{"formula": "α-cristobalite SiO2(101) with 4.9 single silanols per nm²", "case": "C atom (in C3H7Cl2Si; bonded to 2 H and 2 C) of the adsorbed product of the step O-H* + Si(nPr)Cl3 → O-Si(nPr)Cl2* + HCl, coverage 0.61 per nm²", "xc": "r2SCAN+rVV10", "remark": "the product may have lower forms", "minimum C–H bond length [Å]": 1.09, "longest C–H bond [Å]": 1.10, "C-C bond length (min) [Å]": 1.52, "largest bonded C–C distance [Å]": 1.54, "vertical distance above the highest heavy atom of the adsorbate-free surface [Å]": 1.3}